Formula  Symmetry  Case  Functional  Remark  Result
AlCu₂Rh₂Ti₃  Pmm2  -  r2SCAN  -  unit-cell edge length a 4.309 angstrom; b-axis length 4.390 angstrom; unit-cell parameter c 6.155 angstrom; theoretical density 7.179 g/cc; ⟨dNN⟩ 2.500 angstrom; average distance from Ti to its 4 nearest neighbors 2.567 angstrom
In₅NP₂Sb₂  R3m  (112̄0)-oriented surface, 4.2 Å film  HSE06  -  ionisation energy 5.60 eV
SnCu₂Br₆  R3̄  -  rVV10  -  calculated bandgap 0.00 eV
WAg₂Se₄  I4̄2m  two-dimensional structure, 1 layer  HSE06  doubtful: it includes the strain energy of another functional's geometry  formation enthalpy -0.27 eV per atom
YNbIr2Sb2  Pmn21  (100) surface, 8.9 Å film  HSE06  -  electron affinity (EA) 3.82 eV
InK₃Br₄  I4/mmm  neutral point defect V_Br (next to 1 In and 5 K), 32-atom cell, from the pure elements  MACE-MPA-0 (machine-learned potential)  -  energy of formation 3.04 eV
Ga₂Ru₂Sc  P4/mbm  neutral point defect Sc_Ga, 30-atom cell, from the pure elements  HSE06  doubtful: it includes the strain energy of another functional's geometry  energy of formation 0.55 eV
IrSc₂Mg  Fm3̄m  (110)-oriented surface, 4.7 Å film  v2-sregTM  -  DOS within ~0.2 eV of EF 1.385 states/eV per atom
ZnCa₄Sr₃  P4/mmm  -  PBEsol  without LO-TO splitting  highest Γ-point phonon frequency 178 1/cm
CsSrF3  P4/mbm  neutral F vacancy (2-fold site), 30-atom cell, from the pure elements  r2SCAN  -  energy of formation 6.54 eV
Sn₄Pt₃La₂Mg  C222  point defect Ga_Sn (site 3 of 3), 1 in 12  PBEsol  -  ΔE_sub 0.10 eV
Ta₃HfSi₂  Fmm2  (110)-oriented surface, 4.4 Å film  r2SCAN  -  DOS within ~0.2 eV of EF 0.722 states/eV per atom
yttrium zirconate (Y₂Zr₂O₇)  C2/m  (010)-oriented surface, 9.4 Å film  r2SCAN  -  E_surf 1.32 J/m2
Al₄TaTi  I4̄m2  neutral point defect Nᵢ, 24-atom cell, from the pure elements  TM  doubtful: it includes the strain energy of another functional's geometry  energy of formation -0.78 eV
MgGeNb₂O₈  Cm  point defect Sn_Nb (site 2 of 2), 1 in 8  LDA+U  -  calculated widest band gap in the vicinity of the Fermi level 2.865 eV; calculated HOMO-LUMO energy gap ΔEHL 0.051 eV
orthorhombic SrSnO3  Pnma  Ca substituting for Sr, 1 in 8  HSE06  -  ΔE_sub 0.07 eV
PtLaSbO₆  P312  neutral point defect Sbᵢ, 54-atom cell  PBE0  -  calculated HOMO-LUMO energy gap ΔEHL 2.071 eV; net spin magnetic moment per cell 1 Bohr magnetons; highest spin magnetic moment among all atomic sites 0.252 Bohr magnetons
BaZn2AlGe  I4mm  (100) surface, 11.1 Å film  HISS+SOC  -  DOS within ~0.2 eV of EF 0.260 states/eV per atom
NiCoFe  Pnma  (001)-oriented surface, 7.4 Å film  r2SCAN  -  net magnetization 1.87 μB/atom
Co₃IrRu₂  Amm2  point defect Ag_Ru (site 1 of 2), 1 in 12  r2SCAN  -  DOS within ~0.4 eV of EF 1.127 states/eV per atom; near-EF spin polarization -0.14 %; net spin magnetic moment per cell 35.38 Bohr magnetons; highest spin magnetic moment among all atomic sites 1.914 Bohr magnetons
Al₆NiCo₅  P2/m  -  r2SCAN+rVV10  -  DOS within ~0.4 eV of EF 0.511 states/eV per atom
BaPt3Cu2  P6/mmm  neutral Cu vacancy, 36-atom cell  r2SCAN  -  average outward displacement of the defect's nearest neighbors 0.008 angstrom; max. displacement of host atoms 0.146 angstrom
AgYSSe  R3̄m  -  PET-MAD-S 1.6 (machine-learned potential)  -  incompressibility 67 GPa
In₂S₂Te  I4₁md  point defect As_S, 1 in 12  DSH  -  calculated widest band gap in the vicinity of the Fermi level 1.864 eV; calculated HOMO-LUMO energy gap ΔEHL 0.000 eV
Cu₃Ba₂O₅  Immm  -  r2SCAN  -  unit-cell edge length a 3.780 angstrom; b-axis length 3.975 angstrom; unit-cell parameter c 18.33 angstrom; theoretical density 6.575 g/cc; ⟨dNN⟩ 2.107 angstrom; closest atom–atom distance 1.892 angstrom
SrAgIn2Sn  I4mm  -  r2SCAN  -  incompressibility 49 GPa
SnGe₇Se₇Te  Pmm2  neutral point defect V_Se (site 3 of 5), 32-atom cell  revTPSS  -  net spin magnetic moment per cell 0.000 Bohr magnetons; highest spin magnetic moment among all atomic sites 0.000 Bohr magnetons
potassium sulfhydrate (KHS)  R3m  -  HISS  -  calculated bandgap 4.89 eV
CuRu₂Ti₃  P4/mmm  neutral point defect Ti_Cu, 24-atom cell, from the pure elements  PBEsol  -  energy of formation 0.59 eV
tetragonal Cu₃AsS₄  -  point defect Fe_Cu (site 1 of 2), 1 in 12  r2SCAN  -  DOS within ~0.4 eV of EF 0.239 states/eV per atom; near-EF spin polarization -5.80 %; net spin magnetic moment per cell 3.681 Bohr magnetons; highest spin magnetic moment among all atomic sites 3.260 Bohr magnetons
MgCaSbI  R3̄m  two-dimensional structure, 1 layer  PBEsol+D3  doubtful: it includes the strain energy of another functional's geometry  formation enthalpy -1.22 eV per atom
NiV  P4/nmm  -  rMS-RPBEl  -  DOS within ~0.4 eV of EF 0.888 states/eV per atom